Simulation summary

bare Co(0001), ordered monolayer of the sulfonic acid C10H5F17O3S (R-SO3H → RSO3* + ½ H2, R = 1H,1H,2H,2H-perfluorodecyl), 3.17 molecules per nm², 1 per cell | rev-vdW-DF2 (remark: not checked against measurements) | energy of reaction per attached molecule starting from the unfunctionalised substrate and the gas (negative if downhill) -1.98 eV | SAM formation energy per area vs the unfunctionalized surface and gas-phase precursor (favorable when negative) -6.3 eV/nm² | WF of the uncoated surface 5.23 eV
tetragonal (P42/nmc) phase of ZrO2 with cation-site Al on 3.12% of cation sites and anion-site H on 1.56% of anion sites, relaxed lattice parameters and positions (zero stress), one Zr31AlO63H SQS, no configurational averaging | r2SCAN (remark: the same calculation in r2SCAN+rVV10 missed its lab check) | direction-averaged clamped-strain static permittivity 51.2 | smallest principal static relative permittivity, strain-clamped 18.3 | median principal value of the static relative permittivity tensor, constant strain 65.4 | largest principal static relative permittivity ε^S 69.9
β-Si3N4 in P63/m, C on Si's site next to a vacancy of N, on the N site with 3 Si neighbours at a mean 1.74 Å, net spin 1 μB at charge 0 and 0 μB at charge -1, in a metastable form at charge 0 | r2SCAN + one-dimensional multiphonon theory with HSE06 coupling (remark: other routes probably dominate; such values missed their lab check badly, and real capture can be far faster) | σp (direct multiphonon, 300 K, q = -1) 3.5e-18 cm²
amorphous Ga-Zn oxide (Ga:Zn = 2:1), Ga atom (bonded to 4 O; 3.49 Å from the defect) at an O vacancy (charge +2; the missing O was bonded to 2 Ga and 1 Zn; nearest metals Zn at 2.2 Å, Ga at 2.7 Å, Ga at 3.3 Å, Ga at 3.5 Å and Zn at 3.5 Å) | LAK on r2SCAN geometries (remark: such values missed their lab check; a learned potential made the glass; the sign means little, as η is near 1) | ⁷¹Ga NMR quadrupolar coupling parameter C_Q 14.7 MHz
free-standing Hf0.5Zr0.5O2 slab (parent phase: tetragonal P42/nmc, orientation: (001), cation layers: 6), indices for lattice parameters 3.6, 3.6 and 5.2 Å, cation planes alternately Hf and Zr, ε_biaxial = +1.5%, pristine surfaces | r2SCAN+rVV10 (remark: not checked against measurements; it may have no barrier to the lower form; only metastable; the k-mesh can miss a band edge) | ionisation potential averaged over the two faces 7.50 eV | electron affinity E_vac − EC (avg. of both sides) 3.21 eV | calculated energy band gap (counting any surface states) 4.29 eV
the reaction HCO* → CO* + H* on Si-terminated Mo5Si3(110) | r2SCAN+rVV10//rev-vdW-DF2 (remark: the same calculation in rev-vdW-DF2 missed its lab check) | forward activation barrier from the adsorbed reactant 0.76 eV
wurtzite AlN with Mg on 25% of the cation sites and Hf on 25% of the cation sites, with the dopants filling whole columns along c, stress-free, Al24Mg12Hf12N48 cell | r2SCAN+rVV10 | open-circuit LA velocity along c, vL^D 6.93 km/s
interstitial oxygen in amorphous indium gallium zinc oxide (In:Ga:Zn = 2:3:1), site hosting a peroxo group at defect charge 0, one O neighboring Ga at 1.97 Å and In at 2.33 and 2.57 Å, its partner In at 2.28 and 2.43 Å, Fermi level at the bottom of the conduction band, with respect to 1/2 O2 | HISS (remark: a learned potential made the glass; not checked against measurements, and a related check on crystals missed; a single hole may be bound too weakly; one site in one model) | E_f (q = -1) -0.51 eV
reaction Ni(CH2CHCH2)(Cp)* → Ni(CH2CCH2)(Cp)* + H* on Ni-terminated δ-Ni2Si(100) (axes b < a < c) precovered with 1.9 CH2CHCH2 per nm², 1.05 nm² surface supercell | harmonic transition-state theory on rev-vdW-DF2 (remark: this method missed its lab check on clean surfaces' barriers; the layer rearranges into a higher form than its reference, and a lower one may exist; an adsorbate's ring lies on the surface, and has nearly left its metal; close to its periodic image, so may depend on the cell's size; DFT didn't follow the whole path; may be too fast, as any rise to the separated fragments isn't counted) | decadic logarithm of the forward rate coefficient in s⁻¹ at 200 °C 1.9 | decadic logarithm of the forward rate coefficient in s⁻¹ at 300 °C 3.9 | decadic logarithm of the forward rate coefficient in s⁻¹ at 400 °C 5.3
amorphous In-Ga-Zn oxide (In:Ga:Zn = 1:1:2), hydroxyl's O at interstitial H (charge -1; with two electrons trapped on metals) | LAK on r2SCAN geometries (remark: such values missed their lab check; a learned potential made the glass; most sites may ionize in a larger cell; some sites aren't minima in HSE06; most sites include a lasting rearrangement of the glass; most sites are probably less stable than at charge +1) | mean magnitude of the ¹⁷O quadrupolar coupling constant C_Q over the 12 sites coordinated by 1 In and 2 Zn 5.65 MHz | mean ¹⁷O abs(C_Q), 4 sites bonded to 3 Zn 5.02 MHz
gaseous BH2(OSiMe3), name: (trimethylsiloxy)borane | binary-encounter-Bethe (BEB) theory on G0W0 levels//ωB97X-D3(BJ) (remark: not checked against measurements) | ionization rate constant Kiz for Maxwellian electrons at Te = 2 eV 2.4e-16 m³/s | ionization rate constant Kiz for Maxwellian electrons at Te = 3 eV 2.5e-15 m³/s | ionization rate constant Kiz for Maxwellian electrons at Te = 5 eV 1.9e-14 m³/s | ionization rate constant Kiz for Maxwellian electrons at Te = 10 eV 1.1e-13 m³/s
osmium (Os) in P63/mmc, hexagonal, freestanding 1.08 nm (0001) film, 5 atomic planes, ordered array of 7.7 Cl adatoms per nm² on the upper surface, at 300 K, current flow in the [11-20] direction | r2SCAN (remark: not checked against measurements; the adsorbed atoms are so close that they probably repel and overlap) | ballistic conductance per width G/W at -0.2 eV relative to the Fermi level 14.4 G₀/nm | ballistic conductance per width G/W at -0.1 eV relative to the Fermi level 15.6 G₀/nm | ballistic conductance per width G/W at +0.1 eV relative to the Fermi level 16.0 G₀/nm | ballistic conductance per width G/W at +0.2 eV relative to the Fermi level 16.9 G₀/nm
GaN(10-10) surface terminated by one NH2 per top-layer Ga and one H per top-layer N, reaction N-H* + Ga(NMe2)3 → N-Ga(NMe2)2* + HNMe2 (first ligand exchange), surface cell area 0.99 nm² | HSE06-D3(BJ)//r2SCAN+rVV10 (remark: not checked against measurements) | reactant adsorption energy (negative if bound) -1.40 eV | reaction energy with both reactants and products at infinite separation 0.45 eV | reaction energy for the lowest-energy site found, between separated reactants and separated products -1.33 eV | ΔE_rxn from the separated reactants to the adsorbed products, prior to desorption -0.87 eV | energy required to desorb the gaseous product 1.32 eV
reaction Ni(iPr-amd)2(g) + 2 SiH4(g) → NiSi2(s) + 2 CH3CH(CH3)NCHCH3(g) + 2 CH3CN(g) + C2H4(g) + 5 H2(g), iPr-amd: N,N'-diisopropylacetamidinate | RPBE//rev-vdW-DF2 (remark: this method missed its lab check, putting depositions too far uphill) | electronic contribution to the reaction energy 0.38 eV | reaction Gibbs energy at 200 °C with all gaseous species at partial pressures of 1 bar -5.28 eV | reaction Gibbs energy at 300 °C with all gaseous species at partial pressures of 1 bar -6.30 eV | reaction Gibbs energy at 400 °C with all gaseous species at partial pressures of 1 bar -7.33 eV
non-crystalline Ru54Ta36C10, quenched from the melt | r2SCAN on PBEsol geometries (remark: a learned potential made the glass) | DOS at EF 0.69 states/(eV atom)
argutite (germanium dioxide), Ir dopant on a Ge site (Ir_{Ge}), charge +1, spin 1, about D2h symmetry, nucleus: Ge with 6 O at 1.87 to 1.95 Å, 3.47 Å from the atom with the most spin, mean of 4 alike | r2SCAN on HSE06 geometries | ⁷³Ge quadrupolar coupling constant 17.8 MHz | local spin population from Voronoi analysis -0.001 electrons